{"formula": "Ag2InBi2", "sg": "P21/m", "xc": "r²SCAN+rVV10", "calculated band gap with spin-orbit coupling [eV]": 0.00}
{"formula": "SrIr2GaGe", "sg": "P4/nmm", "xc": "DFT (r2SCAN)", "colour CIELAB (L*)": 78, "colour CIELAB (a*)": 3, "colour CIELAB (b*)": 2, "colour CIELAB (C*)": 3}
{"formula": "Cs2PaIBr5", "sg": "I4mm", "xc": "r²SCAN+rVV10", "mean Bader charge (Cs) [e]": 0.86, "mean Bader charge (Pa) [e]": 2.26, "mean Bader charge (I) [e]": -0.62, "mean Bader charge (Br) [e]": -0.67}
{"formula": "Cs2NiH4", "sg": "I4/mmm", "xc": "DFT (r2SCAN)", "nearest neighbours (Ni–H) [Å]": 1.53, "nearest neighbours (Cs–H) [Å]": 3.11}
{"formula": "Hf2Zn3Ga", "sg": "Pmm2", "xc": "DFT (r2SCAN)", "interband ε2 (0.5 eV)": 31, "interband ε2 (0.75 eV)": 26, "interband ε2 (1 eV)": 22, "interband ε2 (1.25 eV)": 23, "interband ε2 (1.5 eV)": 25, "interband ε2 (2 eV)": 17}
{"formula": "Sr2LaNi4Ga2", "sg": "C2/m", "xc": "DFT (r2SCAN)", "interband ε2 (3 eV)": 9.0, "interband ε2 (5 eV)": 5.0}
{"formula": "BaRhIrSi2", "sg": "I-4m2", "xc": "DFT (r2SCAN)", "elastic constant (C11) [GPa]": 207, "elastic constant (C12) [GPa]": 82.6, "elastic constant (C13) [GPa]": 45.9, "elastic constant (C33) [GPa]": 73.9, "elastic constant (C44) [GPa]": 52.9, "elastic constant (C66) [GPa]": 101}
{"formula": "Ba2AgAuP2", "sg": "P-6m2", "xc": "r²SCAN+rVV10", "permittivity at 633 nm (ε1)": 15, "permittivity at 633 nm (ε2)": 8.9}